First-principles data

Within DFT-r2SCAN, Sr₂Nb₅O₉ (#123) is found to have an elongation of the Wulff polyhedron of 1, an equilibrium morphology flatness of 1.15, a proportion of the equilibrium particle surface occupied by the dominant facet type of 41 %, a surface energy weighted by Wulff facet area fractions of 1.37 J/m2, a nanoparticle formation energy (size 5 nm) of -2.641 eV per atom and a sphericity of the Wulff shape of 0.89.

Within DFT-r2SCAN, BiSbO₃ (#33) is found to have an elongation of the Wulff polyhedron of 1.76.

Within DFT-r2SCAN, monoclinic LiVO₃ is found to have an elongation of the Wulff polyhedron of 1.45, an equilibrium morphology flatness of 1.02, a proportion of the equilibrium particle surface occupied by the dominant facet type of 58 %, a surface energy weighted by Wulff facet area fractions of 0.40 J/m2, a nanoparticle formation energy (size 5 nm) of -2.487 eV per atom and a sphericity of the Wulff shape of 0.87.

V₃Ni₁₀Cu₅Pb₂ (#38) was studied in DFT-r2SCAN, where its elongation of the Wulff polyhedron equals 1, its equilibrium morphology flatness equals 7.9, its proportion of the equilibrium particle surface occupied by the dominant facet type equals 81 %, its surface energy weighted by Wulff facet area fractions equals 0.58 J/m2, its nanoparticle formation energy (size 5 nm) equals 0.001 eV per atom and its sphericity of the Wulff shape equals 0.50.

Cs2K2Mg3F10 (Cmce) was studied in r²SCAN+rVV10, where its elongation of the Wulff polyhedron equals 1.29, its equilibrium morphology flatness equals 1.34, its proportion of the equilibrium particle surface occupied by the dominant facet type equals 38 %, its surface energy weighted by Wulff facet area fractions equals 0.45 J/m2, its nanoparticle formation energy (size 5 nm) equals -3.422 eV per atom and its sphericity of the Wulff shape equals 0.88.

Ti₆Re₂Os₃Hg₅ (#115) was studied in r²SCAN+rVV10, where its elongation of the Wulff polyhedron equals 1, its equilibrium morphology flatness equals 3.61, its proportion of the equilibrium particle surface occupied by the dominant facet type equals 65 %, its surface energy weighted by Wulff facet area fractions equals 1.14 J/m2, its nanoparticle formation energy (size 5 nm) equals -0.205 eV per atom and its sphericity of the Wulff shape equals 0.70.

SnTe5 (P2/m) was studied in r²SCAN+rVV10, where its elongation of the Wulff polyhedron equals 1.05, its equilibrium morphology flatness equals 1.21, its proportion of the equilibrium particle surface occupied by the dominant facet type equals 23 %, its surface energy weighted by Wulff facet area fractions equals 0.30 J/m2, its nanoparticle formation energy (size 5 nm) equals 0.022 eV per atom and its sphericity of the Wulff shape equals 0.93.

Mg₁₃Sb₉ (#166) was studied in r²SCAN+rVV10 (remark: with most of the surface rearranged), where its elongation of the Wulff polyhedron equals 1 and its sphericity of the Wulff shape equals 0.83.

CuPS (#62) was studied in DFT-r2SCAN, where its elongation of the Wulff polyhedron equals 1.07, its equilibrium morphology flatness equals 1.1, its proportion of the equilibrium particle surface occupied by the dominant facet type equals 37 %, its surface energy weighted by Wulff facet area fractions equals 0.51 J/m2, its nanoparticle formation energy (size 5 nm) equals -0.224 eV per atom and its sphericity of the Wulff shape equals 0.89.

K₂Ba₅Mg₄Mn₈As₁₂ (#164) was studied in r²SCAN+rVV10, where its elongation of the Wulff polyhedron equals 1 and its proportion of the equilibrium particle surface occupied by the dominant facet type equals 63 %.

Within r²SCAN+rVV10, Hg2CdTe3 (Cc) is found to have an elongation of the Wulff polyhedron of 1, an equilibrium morphology flatness of 1.03, a surface energy weighted by Wulff facet area fractions of 0.30 J/m2, a nanoparticle formation energy (size 5 nm) of -0.191 eV per atom and a sphericity of the Wulff shape of 0.90.

Pt₆Si₅ (#11) was studied in DFT-r2SCAN, where its elongation of the Wulff polyhedron equals 1.15, its equilibrium morphology flatness equals 1.11, its proportion of the equilibrium particle surface occupied by the dominant facet type equals 15 %, its surface energy weighted by Wulff facet area fractions equals 1.49 J/m2, its nanoparticle formation energy (size 5 nm) equals -0.532 eV per atom and its sphericity of the Wulff shape equals 0.94.